Simulation summary

GGA-PBEsol gives a (11-20) surface slab of ScB2 (scandium diboride) (≈11-Å-thick layer) a density of states within about 0.2 eV of the Fermi energy of 0.378 states/eV per atom. GGA-PBE gives TiN (titanium(III) nitride) a density of states within about 0.2 eV of the Fermi energy of 0.426 states/eV per atom and a ⟨vF⟩ of 6.995 10⁵ m/s. PBEsol+SOC gives the (11-20) surface of Cu2AsBr in P3m1 (8.9 Å film) a density of states within about 0.2 eV of the Fermi energy of 0.510 states/eV per atom. GGA-PBEsol gives the (110) surface of Y2PtZn in P4/mmm (5.0 Å film) a density of states within about 0.2 eV of the Fermi energy of 0.933 states/eV per atom. r²SCAN gives the (001) facet of Mo2W in Fmmm, No. 69 (t_film = 6.6 Å) a density of states within about 0.2 eV of the Fermi energy of 0.850 states/eV per atom. r²SCAN predicts that Ag in Fm-3m (remark: doubtful) has a density of states within about 0.2 eV of the Fermi energy of 0.264 states/eV per atom. GGA-PBEsol predicts that MgAl2Si2 in P-3m1 has a density of states within about 0.2 eV of the Fermi energy of 0.185 states/eV per atom. GGA-PBEsol gives Ag2W3 in Fmmm, No. 69 a density of states within about 0.2 eV of the Fermi energy of 0.547 states/eV per atom.